Calculated properties

TaWC in P3m1
functional: PET-MAD-S 1.6 (machine-learned potential)
shear modulus (Hill average): 129.0 GPa
Young's modulus (Hill average): 337.2 GPa
elastic constant C11: 473.5 GPa
elastic constant C12: 185.1 GPa
elastic constant C13: 203.8 GPa
elastic constant C33: 493.2 GPa

Cs$_{2}$PbCdBr$_{6}$ in P4/mmm
functional: PET-OMat-S (machine-learned potential)
shear modulus (Hill average): 8.42 GPa
Young's modulus (Hill average): 22.29 GPa
elastic constant C11: 33.30 GPa
elastic constant C12: 21.14 GPa
elastic constant C13: 9.90 GPa
elastic constant C33: 40.90 GPa

In$_{2}$Ga$_{4}$P$_{2}$Sb$_{3}$As in P1
functional: PET-OMAD-S (machine-learned potential)
shear modulus (Hill average): 28.90 GPa
Young's modulus (Hill average): 73.82 GPa
highest zone-centre vibration of the computed cell: 349.9 cm⁻¹
energy of mixing from InGa2PAs2 and InGa2PSb2 in the Imm2 structure: 6.271 meV/atom
Poisson's ratio (Hill average): 0.277
Vickers hardness (empirical estimate): 4.364 GPa

Gd4LuSc3O12 in P-1
functional: SevenNet-l3i5 (machine-learned potential)
shear modulus (Hill average): 71.75 GPa
Young's modulus (Hill average): 186.5 GPa
highest zone-centre vibration of the computed cell: 633.2 cm⁻¹
energy of mixing from GdScO3 and GdLuO3 in the Pnma structure: 3.637 meV/atom
Poisson's ratio (Hill average): 0.299
longitudinal speed of sound in a polycrystal: 5.908 km/s

ordered Cd$_{0.25}$Mg$_{0.75}$Se$_{0.25}$Te$_{0.25}$S$_{0.5}$ in Pmm2
functional: PET-MAD-S 1.6 (machine-learned potential)
shear modulus (Hill average): 18.10 GPa
Young's modulus (Hill average): 48.37 GPa
highest zone-centre vibration of the computed cell: 335.4 cm⁻¹
energy of mixing from CdMg3SeTe3 and CdMg3SeS3 in the Pmm2 structure: 33.75 meV/atom
Poisson's ratio (Hill average): 0.336
longitudinal speed of sound in a polycrystal: 4.546 km/s

K$_{2}$NaAlAsP in Ima2
functional: PET-OMat-S (machine-learned potential)
shear modulus (Hill average): 15.13 GPa
Young's modulus (Hill average): 36.90 GPa
highest zone-centre vibration of the computed cell: 363.7 cm⁻¹
energy of mixing from K2NaAlAs2 and K2NaAlP2 in the Ibam structure: 0.717 meV/atom
Poisson's ratio (Hill average): 0.219
longitudinal speed of sound in a polycrystal: 4.185 km/s

ScZnInO$_{4}$ in R3m
functional: SevenNet-l3i5+D3(BJ) (machine-learned potential)
shear modulus (Hill average): 49.60 GPa
Young's modulus (Hill average): 133.6 GPa
elastic constant C11: 228.1 GPa
elastic constant C12: 140.7 GPa
elastic constant C13: 90.38 GPa
elastic constant C33: 214.2 GPa

Ta$_{5}$NbC$_{3}$ in Cm
functional: MACE-MPA-0 (machine-learned potential)
shear modulus (Hill average): 113.1 GPa
Young's modulus (Hill average): 299.7 GPa
highest zone-centre vibration of the computed cell: 627.1 cm⁻¹
Poisson's ratio (Hill average): 0.325
longitudinal speed of sound in a polycrystal: 5.651 km/s
transverse speed of sound in a polycrystal: 2.875 km/s

ordered Mg$_{0.5}$Zn$_{0.5}$Sn$_{0.5}$Ge$_{0.5}$O$_{3}$ in R3
functional: rigid-ion Morse (force field)
shear modulus (Hill average): 77.64 GPa
Young's modulus (Hill average): 201.8 GPa
elastic constant C11: 331.4 GPa
elastic constant C12: 132.2 GPa
elastic constant C13: 86.10 GPa
elastic constant C33: 261.2 GPa

zinc-blende gallium monophosphide in F$\bar{4}$3m
functional: DFT-PBE
shear modulus (Hill average): 51.97 GPa
Young's modulus (Hill average): 127.5 GPa
elastic constant C11: 127.8 GPa
elastic constant C12: 52.67 GPa
elastic constant C44: 64.61 GPa
Poisson's ratio (Hill average): 0.227
experiment: shear modulus 56.5 GPa, Young's modulus 140 GPa, C11 141.2 GPa (single crystal, 300 K), C12 62 GPa (zincblende, 300 K), C44 70.33 GPa (single crystal, 300 K), Poisson's ratio 0.31 (single crystal)

ordered Cd$_{0.75}$Zn$_{0.125}$Hg$_{0.125}$Se in P1
functional: PET-OMat-S (machine-learned potential)
shear modulus (Hill average): 16.14 GPa
Young's modulus (Hill average): 43.29 GPa
highest zone-centre vibration of the computed cell: 188.8 cm⁻¹
energy of mixing from Cd3ZnSe4 and Cd3HgSe4 in the Pc structure: -0.355 meV/atom
Poisson's ratio (Hill average): 0.341
longitudinal speed of sound in a polycrystal: 3.461 km/s

ordered Mg$_{0.2}$Zn$_{0.8}$S$_{0.2}$Se$_{0.8}$ in R3m
functional: PET-OMat-S (machine-learned potential)
shear modulus (Hill average): 25.24 GPa
Young's modulus (Hill average): 65.62 GPa
elastic constant C11: 94.18 GPa
elastic constant C12: 36.87 GPa
elastic constant C13: 31.31 GPa
elastic constant C33: 105.0 GPa

MnFe$_{2}$Ni$_{3}$ in Pmmm
functional: MEAM (force field)
shear modulus (Hill average): 56.17 GPa
Young's modulus (Hill average): 152.2 GPa

ordered Ta$_{0.25}$Nb$_{0.75}$N in C2
functional: DFT-PBEsol
shear modulus (Hill average): 255.0 GPa
Young's modulus (Hill average): 613.9 GPa
highest zone-centre vibration of the computed cell: 596.5 cm⁻¹
energy of mixing from NbN and TaN in the I41md structure: -2.597 meV/atom
Poisson's ratio (Hill average): 0.203
longitudinal speed of sound in a polycrystal: 8.257 km/s

MgScGaO$_{4}$ in R3m
functional: MACE-MPA-0 (machine-learned potential)
shear modulus (Hill average): 63.46 GPa
Young's modulus (Hill average): 167.3 GPa
elastic constant C11: 241.6 GPa
elastic constant C12: 124.1 GPa
elastic constant C13: 104.9 GPa
elastic constant C33: 229.8 GPa

Mn$_{2}$CuAuIn$_{8}$ in P422
functional: PET-OMat-S (machine-learned potential)
remark: not the ground state
shear modulus (Hill average): 18.33 GPa
Young's modulus (Hill average): 50.62 GPa
highest zone-centre vibration of the computed cell: 206.5 cm⁻¹
energy of mixing from MnCuIn4 and MnAuIn4 in the I422 structure: 0.942 meV/atom
Poisson's ratio (Hill average): 0.381
longitudinal speed of sound in a polycrystal: 3.329 km/s

SnPbS$_{2}$ in P4/mmm
functional: DFT-r2SCAN
shear modulus (Hill average): 31.82 GPa
Young's modulus (Hill average): 80.76 GPa
energy of mixing from PbS and SnS in the Fm-3m structure: 8.238 meV/atom
Poisson's ratio (Hill average): 0.269
longitudinal speed of sound in a polycrystal: 3.996 km/s
transverse speed of sound in a polycrystal: 2.246 km/s

Y$_{4}$As$_{2}$S$_{3}$ in P$\bar{6}$m2
functional: DFT-PBEsol
shear modulus (Hill average): 31.83 GPa
Young's modulus (Hill average): 82.78 GPa
elastic constant C11: 116.0 GPa
elastic constant C12: 60.91 GPa
elastic constant C13: 34.06 GPa
elastic constant C33: 132.5 GPa

ilmenite-type cadmium metastannate
functional: SevenNet-0 (machine-learned potential)
shear modulus (Hill average): 39.38 GPa
Young's modulus (Hill average): 107.5 GPa
elastic constant C11: 229.4 GPa
elastic constant C12: 126.6 GPa
elastic constant C13: 88.92 GPa
elastic constant C33: 161.5 GPa

TaNbCN in Cm
functional: PET-OMAD-S (machine-learned potential)
shear modulus (Hill average): 165.3 GPa
Young's modulus (Hill average): 415.6 GPa
highest zone-centre vibration of the computed cell: 599.2 cm⁻¹
energy of mixing from TaNbN2 and TaNbC2 in the Pmm2 structure: -46.88 meV/atom

L10 CuNi
functional: PET-OMat-S (machine-learned potential)
shear modulus (Hill average): 67.62 GPa
Young's modulus (Hill average): 180.0 GPa
energy of mixing from Ni and Cu in the Fm-3m structure: 40.28 meV/atom
Poisson's ratio (Hill average): 0.331
longitudinal speed of sound in a polycrystal: 5.435 km/s
transverse speed of sound in a polycrystal: 2.730 km/s
experiment: Cu0.5Ni0.5 (alloy, Fm-3m): Young's modulus 200 GPa (film, homogeneous annealed foil, (111) texture, in-plane, microtensile test)

SrCa2AsBr3 in P4/mmm
functional: PET-OMat-S (machine-learned potential)
shear modulus (Hill average): 21.10 GPa
Young's modulus (Hill average): 51.87 GPa
highest zone-centre vibration of the computed cell: 169.5 cm⁻¹
energy of mixing from Ca3AsBr3 and Sr3AsBr3 in the Pm-3m structure: 16.43 meV/atom
Poisson's ratio (Hill average): 0.229
longitudinal speed of sound in a polycrystal: 4.109 km/s

GaAl$_{2}$As$_{3}$ in Imm2
functional: PBE+D3
shear modulus (Hill average): 40.21 GPa
Young's modulus (Hill average): 101.1 GPa

ordered NaTa$_{0.5}$Nb$_{0.5}$O$_{3}$ in P4/m
functional: MACE-MPA-0 (machine-learned potential)
shear modulus (Hill average): 100.6 GPa
Young's modulus (Hill average): 240.6 GPa
highest zone-centre vibration of the computed cell: 880.1 cm⁻¹

ordered Cs$_{0.5}$Rb$_{0.5}$CdF$_{3}$ in Fm$\bar{3}$m
functional: revPBE+D3
shear modulus (Hill average): 26.60 GPa
Young's modulus (Hill average): 68.69 GPa
highest zone-centre vibration of the computed cell: 438.3 cm⁻¹
Poisson's ratio (Hill average): 0.291
longitudinal speed of sound in a polycrystal: 4.316 km/s
transverse speed of sound in a polycrystal: 2.343 km/s

ordered CuInS$_{0.5}$Se$_{1.5}$ in C2
functional: PET-MAD-S 1.6 (machine-learned potential)
shear modulus (Hill average): 21.87 GPa
Young's modulus (Hill average): 58.55 GPa

Pb3BaHF7 in Amm2
functional: SevenNet-0 (machine-learned potential)
shear modulus (Hill average): 19.06 GPa
Young's modulus (Hill average): 51.10 GPa
highest zone-centre vibration of the computed cell: 850.6 cm⁻¹
Poisson's ratio (Hill average): 0.341
longitudinal speed of sound in a polycrystal: 3.428 km/s
transverse speed of sound in a polycrystal: 1.684 km/s

In$_{2}$Sc$_{3}$AlN$_{6}$ in Cm
functional: PET-OMat-S (machine-learned potential)
shear modulus (Hill average): 112.5 GPa
Young's modulus (Hill average): 279.4 GPa
highest zone-centre vibration of the computed cell: 640.7 cm⁻¹
Poisson's ratio (Hill average): 0.242
longitudinal speed of sound in a polycrystal: 7.615 km/s
transverse speed of sound in a polycrystal: 4.445 km/s

ordered Ba$_{0.5}$Sr$_{0.5}$Hf$_{0.5}$Ti$_{0.5}$O$_{3}$ in Pmmm
functional: SevenNet-0+D3(BJ) (machine-learned potential)
shear modulus (Hill average): 98.59 GPa
Young's modulus (Hill average): 248.1 GPa
highest zone-centre vibration of the computed cell: 778.6 cm⁻¹
Poisson's ratio (Hill average): 0.258
longitudinal speed of sound in a polycrystal: 6.668 km/s
transverse speed of sound in a polycrystal: 3.808 km/s

TiMo$_{4}$ in Fmmm
functional: EAM (force field)
shear modulus (Hill average): 99.20 GPa
Young's modulus (Hill average): 258.5 GPa
Poisson's ratio (Hill average): 0.303
longitudinal speed of sound in a polycrystal: 6.247 km/s
transverse speed of sound in a polycrystal: 3.323 km/s
elastic Debye temperature: 439.1 K

hexagonal gallium vanadium carbide (GaVC2) in P63mc, No. 186
functional: PET-OMAD-S (machine-learned potential)
shear modulus (Hill average): 56.46 GPa
Young's modulus (Hill average): 151.9 GPa
elastic constant C11: 272.7 GPa
elastic constant C12: 153.4 GPa
elastic constant C13: 115.8 GPa
elastic constant C33: 194.8 GPa

Ir$_{3}$Te$_{2}$Se$_{4}$ in Cm
functional: PET-MAD-S 1.6 (machine-learned potential)
shear modulus (Hill average): 49.84 GPa
Young's modulus (Hill average): 127.3 GPa
highest zone-centre vibration of the computed cell: 239.4 cm⁻¹
energy of mixing from IrTe2 and IrSe2 in the C2/m structure: -9.230 meV/atom
Poisson's ratio (Hill average): 0.277
longitudinal speed of sound in a polycrystal: 4.019 km/s